With B2GP-PLYP-D3(BJ)//ωB97X-D3(BJ), we obtain for the gas-phase dissociative ionization e⁻ + AlMe2(NH3) → AlMe2⁺ + NH3 + 2 e⁻ (remark: not checked against measurements) a 0 K thermochemical threshold energy of 6.92 eV.

With B2GP-PLYP-D3(BJ)//ωB97X-D3(BJ), we obtain for the electron-induced ion-pair dissociation of gaseous MoCl$_{5}$(NH$_{2}$) into NH$_{2}$⁺ and MoCl$_{5}$⁻ (remark: not checked against measurements) a 0 K thermochemical threshold energy of 8.84 eV.

With B2GP-PLYP-D3(BJ)//ωB97X-D3(BJ), we obtain for the gas-phase dissociative ionization e⁻ + SnMeF2 → SnMeF + F⁺ + 2 e⁻ (remark: not checked against measurements) a 0 K thermochemical threshold energy of 20.87 eV.

Calculations on the gas-phase dissociative ionization e⁻ + TiCpH → TiH + Cp⁺ + 2 e⁻ with B2GP-PLYP-D3(BJ)//ωB97X-D3(BJ) (remark: not checked against measurements) yield a 0 K thermochemical threshold energy of 12.69 eV.

With PBE0-D3(BJ)//ωB97X-D3(BJ), we obtain for the gas-phase dissociative electron attachment e⁻ + W(CO)4(SMe2) → W(CO)3(SMe2)⁻ + CO (remark: not checked against measurements) a 0 K thermochemical threshold energy of 0.76 eV.

Calculations on the gas-phase dissociative ionization e⁻ + CHF2CHF → C2HF3⁺ + H + 2 e⁻ (parent molecule: 1,2,2-trifluoroethyl radical) with CCSD(T)//ωB97X-D3(BJ) (remark: not checked against measurements) yield a 0 K thermochemical threshold energy of 11.90 eV.

With CCSD(T)//ωB97X-D3(BJ), we obtain for the reaction GaHI(g) + e⁻ → GaI⁺(g) + H⁻(g) + e⁻ (remark: not checked against measurements) a 0 K thermochemical threshold energy of 9.40 eV.

Calculations on ion-pair production in the gas phase (e + OsI3 → OsI2⁺ + I⁻ + e) with ωB97M-V//ωB97X-D3(BJ) (remark: not checked against measurements) yield a 0 K thermochemical threshold energy of 7.77 eV.

With B2GP-PLYP-D3(BJ)//ωB97X-D3(BJ), we obtain for the gas-phase ion-pair formation e⁻ + Mo(CO)3(PF3) → Mo(CO)2(PF3)⁻ + CO⁺ + e⁻ (remark: not checked against measurements) a 0 K thermochemical threshold energy of 14.18 eV.

Calculations on the gas-phase dissociative electron attachment e⁻ + AlMe(hfac) → Al(hfac)⁻ + CH3 (hfac: hexafluoroacetylacetonato) with B2GP-PLYP-D3(BJ)//ωB97X-D3(BJ) (remark: not checked against measurements) yield a 0 K thermochemical threshold energy of 0.76 eV.

Calculations on the gas-phase dissociative ionization e⁻ + SnCl2(NCMe) → SnCl2⁺ + MeCN + 2 e⁻ (NCMe: acetonitrile) with B2GP-PLYP-D3(BJ)//ωB97X-D3(BJ) (remark: not checked against measurements) yield a 0 K thermochemical threshold energy of 10.60 eV.

Calculations on the gas-phase dissociative ionization e⁻ + InCl3(OMe2) → InCl2(OMe2) + Cl⁺ + 2 e⁻ with r2SCAN-D4//ωB97X-D3(BJ) (remark: not checked against measurements) yield a 0 K thermochemical threshold energy of 16.92 eV.

Calculations on the gas-phase ion-pair formation e⁻ + GeMeBr2 → GeBr2⁻ + CH3⁺ + e⁻ with PBE0-D3(BJ)//ωB97X-D3(BJ) (remark: not checked against measurements) yield a 0 K thermochemical threshold energy of 9.70 eV.

Calculations on gas-phase negative ion formation via e⁻ + SiHFBr$_{2}$ → SiHFBr⁻ + Br with B2GP-PLYP-D3(BJ)//ωB97X-D3(BJ) (remark: not checked against measurements) yield a 0 K thermochemical threshold energy of 1.89 eV.

With r2SCAN-D4//ωB97X-D3(BJ), we obtain for the gas-phase dissociative ionization e⁻ + iPrOH → CH3CH(CH2)OH⁺ (rearranged) + H + 2 e⁻ (parent molecule: isopropanol) a 0 K thermochemical threshold energy of 9.91 eV.

With PBE0-D3(BJ)//ωB97X-D3(BJ), we obtain for the gas-phase dissociative electron attachment e⁻ + SeMe(NCO) → SeMe⁻ + NCO (remark: not checked against measurements) a 0 K thermochemical threshold energy of 0.99 eV.

Calculations on the gas-phase dissociative electron attachment e⁻ + C5Me5 → C9H12 (SMILES CC1=C(C)C(C)=C(C)[C]1) + CH3⁻ (parent molecule: pentamethylcyclopentadienyl radical) with ωB97M-V//ωB97X-D3(BJ) (remark: not checked against measurements) yield a 0 K thermochemical threshold energy of 4.49 eV.

With B2GP-PLYP-D3(BJ)//ωB97X-D3(BJ), we obtain for the gas-phase dissociative ionization e⁻ + TiF4(thf) → TiF4⁺ + THF + 2 e⁻ (thf: tetrahydrofuran) (remark: not checked against measurements) a 0 K thermochemical threshold energy of 15.19 eV.

With B2GP-PLYP-D3(BJ)//ωB97X-D3(BJ), we obtain for the gas-phase dissociative electron attachment e⁻ + Rh(C5Me5)(cod) → Rh(cod)⁻ + C5Me5 (cod: 1,5-cyclooctadiene) (remark: not checked against measurements; a ground state's spin is unsure) a 0 K thermochemical threshold energy of 4.16 eV.

With r2SCAN-D4//ωB97X-D3(BJ), we obtain for the gas-phase dissociative electron attachment e⁻ + GaMe2(OSiMe3) → GaMe2 + OSiMe3⁻ (remark: not checked against measurements) a 0 K thermochemical threshold energy of 1.87 eV.

Calculations on the reaction Si(SiH$_{3}$)Cl$_{2}$(g) + e⁻ → Si(SiH$_{3}$)Cl⁺(g) + Cl⁻(g) + e⁻ with CCSD(T)//ωB97X-D3(BJ) (remark: not checked against measurements) yield a 0 K thermochemical threshold energy of 8.17 eV.

With ωB97M-V//ωB97X-D3(BJ), we obtain for the gas-phase ion-pair formation e⁻ + SiH2(SMe2) → SiH(SMe2)⁺ + H⁻ + e⁻ (remark: not checked against measurements) a 0 K thermochemical threshold energy of 8.67 eV.

Calculations on the gas-phase dissociative electron attachment e⁻ + GaMe3(NHMe2) → GaMe2(NHMe2)⁻ (as loosely held pieces) + CH3 with PBE0-D3(BJ)//ωB97X-D3(BJ) (remark: not checked against measurements) yield a 0 K thermochemical threshold energy of 2.73 eV.

With ωB97M-V//ωB97X-D3(BJ), we obtain for the gas-phase ion-pair formation e⁻ + AlMe3(PH3) → AlMe3⁻ + PH3⁺ + e⁻ (remark: not checked against measurements) a 0 K thermochemical threshold energy of 10.40 eV.

Calculations on the gas-phase ion-pair formation e⁻ + tBu-amd → (CH3)3CNCNC(CH3)3⁺ + CH3⁻ + e⁻ (parent molecule: the neutral radical of the N,N'-di-tert-butylacetamidinato ligand) with ωB97M-V//ωB97X-D3(BJ) (remark: not checked against measurements) yield a 0 K thermochemical threshold energy of 8.82 eV.

With ωB97M-V//ωB97X-D3(BJ), we obtain for the gas-phase ion-pair formation e⁻ + AlMe(NEtMe) → AlMe⁺ + NEtMe⁻ + e⁻ (remark: not checked against measurements) a 0 K thermochemical threshold energy of 9.35 eV.

Calculations on the gas-phase dissociative electron attachment e⁻ + BH(NHMe)2 → BH(NHMe) + NHMe⁻ with PBE0-D3(BJ)//ωB97X-D3(BJ) (remark: not checked against measurements) yield a 0 K thermochemical threshold energy of 4.82 eV.

Calculations on H-atom loss on electron ionization of gaseous GaH$_{2}$I (products: GaHI⁺ + H + 2 e⁻) with ωB97M-V//ωB97X-D3(BJ) (remark: not checked against measurements) yield a 0 K thermochemical threshold energy of 10.42 eV.

With ωB97M-V//ωB97X-D3(BJ), we obtain for the production of SiH$_{3}$⁻ plus ZrCl$_{3}$ by dissociative attachment of a free electron to vapor-phase Zr(SiH$_{3}$)Cl$_{3}$ (remark: not checked against measurements) a 0 K thermochemical threshold energy of 0.89 eV.

Calculations on the gas-phase ion-pair formation e⁻ + GeClI3 → GeI3⁺ + Cl⁻ + e⁻ with B2GP-PLYP-D3(BJ)//ωB97X-D3(BJ) (remark: not checked against measurements) yield a 0 K thermochemical threshold energy of 7.48 eV.

With B2GP-PLYP-D3(BJ)//ωB97X-D3(BJ), we obtain for the reaction W(CO)$_{2}$(NH$_{3}$)(g) + e⁻ → W(CO)$_{2}$(g) + NH$_{3}$⁺(g) + 2e⁻ (remark: not checked against measurements) a 0 K thermochemical threshold energy of 11.60 eV.

Calculations on the gas-phase ion-pair formation e⁻ + GeMe(SiH3) → Ge(SiH3)⁺ + CH3⁻ + e⁻ with PBE0-D3(BJ)//ωB97X-D3(BJ) (remark: not checked against measurements) yield a 0 K thermochemical threshold energy of 10.24 eV.